Calculated properties

WPt2 (Immm) (averaged over orientations, single crystal with fully diffuse surfaces) was studied in r2SCAN + SOC + a Boltzmann size-effect model (remark: not checked against measurements; its bulk resistivity comes from a calculation that missed its lab check), where its resistivity of a 5 nm wide square wire at 295 K equals 59.8 μΩ·cm, its resistivity of a 10 nm wide square wire at 295 K equals 44.1 μΩ·cm, its resistivity of a 20 nm wide square wire at 295 K equals 36.3 μΩ·cm and its resistivity of a 50 nm wide square wire at 295 K equals 31.8 μΩ·cm.

Within r2SCAN + a Boltzmann size-effect model, monoclinic CoGe (C2/m) ((100) top surface, current in that plane and perpendicular to [010], single crystal with fully diffuse surfaces) (remark: not checked against measurements; its bulk resistivity comes from a calculation that missed its lab check) is found to have a resistivity of a 5 nm wide square wire at 295 K of 71.2 μΩ·cm, a resistivity of a 10 nm wide square wire at 295 K of 55.4 μΩ·cm and a resistivity of a 20 nm wide square wire at 295 K of 46.3 μΩ·cm.

Within RPBE + a Boltzmann size-effect model, Lu2Au2In (P4/mbm) ((101) top surface, current in that plane and perpendicular to [010], single crystal with fully diffuse surfaces) (remark: not checked against measurements; its bulk resistivity comes from a calculation that missed its lab check; the phonons aren't converged; the lattice has imaginary phonons at 295 K in one or more functionals) is found to have a resistivity of a 5 nm wide square wire at 295 K of 96.8 μΩ·cm, a resistivity of a 10 nm wide square wire at 295 K of 71.5 μΩ·cm and a resistivity of a 20 nm wide square wire at 295 K of 59.6 μΩ·cm.

Within r2SCAN + a Boltzmann size-effect model, orthorhombic Lu$_{2}$Ni$_{2}$In (Cmmm) ((101) top surface, current in that plane and perpendicular to [10-1], single crystal with fully diffuse surfaces, with the a axis shorter than b) (remark: not checked against measurements; its bulk resistivity comes from a calculation that missed its lab check) is found to have a resistivity of a 5 nm wide square wire at 295 K of 76.5 μΩ·cm, a resistivity of a 10 nm wide square wire at 295 K of 56.6 μΩ·cm and a resistivity of a 20 nm wide square wire at 295 K of 45.7 μΩ·cm.